DFT results

Ti3CuAg2S8 (titanium copper silver sulfide) (R-3m) by PBEsol => formation energy -0.89 eV per atom
Zr3Ti3GaBiSb (P-6) by r2SCAN => reflectivity R(λ = 589 nm) 49.14 %, index of refraction at 589 nm 2.722, absorption index k at 589 nm 2.748, index of refraction at 193 nm 2.128, absorption index k at 193 nm 2.382
K2HOBr(100) (P2_1/m), 19.0 Å thick film by HISS+SOC => calculated E_g 5.43 eV
Sc3Ni4P4 (C2/m), neutral Ni-on-Sc antisite (6-fold site), 33-atom cell by r2SCAN => DOS near E_F (about ±0.4 eV) 0.406 states/eV per atom
intermetallic PtPdNi2 (R3m) by SevenNet-0 (machine-learned potential) => isotropic shear modulus μ (Hill approximation) 60.49 GPa, Young's modulus (Voigt–Reuss–Hill average) 165.3 GPa, C11 298.5 GPa, C12 174.6 GPa, C13 140.4 GPa, C33 352.8 GPa
TiW2NbO8 (titanium tungsten niobium oxide) (Imm2), (010) facet, 6.9 Å thick film by r2SCAN => E_vac − E_F 5.34 eV
Nb2W2Mo3 (C2/m), (100) surface, 9.9 Å film by r²SCAN+SOC => DOS near E_F (about ±0.2 eV) 0.764 states/eV per atom
HgP2 (mercury phosphide) (P4_32_12), (001) facet, 9.8 Å thick film by HSEsol => calculated direct band gap 2.016 eV
Ga6PAs5 (P-4m2) by r2SCAN => lattice constant a 3.982 Å, lattice parameter c 16.89 Å
MgLa2N2 (magnesium lanthanum nitride) (I4/mmm), (110) facet, 10.6 Å thick film by HISS+SOC (remark: doubtful: it includes the strain energy of another functional's geometry) => surface energy σ 0.72 J/m^2
ordered YTe0.5S0.5(11-20) (P6_3/mmc), 4.0 Å thick film by r2SCAN => average nearest-neighbour interatomic distance 2.734 Å, slab thickness between the outermost nuclei 3.461 Å, shortest interatomic contact 2.636 Å
RuRh8 (I4/mmm) by HSE06 => calculated E_g 0.00 eV
intermetallic Ni2CuAl4(11-20) (R-3m), 8.1 Å thick film by r2SCAN => E_vac − E_F 4.65 eV
CuAl2-type CuIn2 (I4/mcm) by r²SCAN+SOC => DOS near E_F (about ±0.4 eV) 0.327 states/eV per atom
Sr2LuNbO6 double perovskite(010), 11.6 Å thick film by HISS => electron affinity χ 1.81 eV
ordered Zn0.25Cd0.75Se (P-43m), V_Se^0, 32-atom supercell, referenced to the pure elements by PBEsol => formation enthalpy 2.51 eV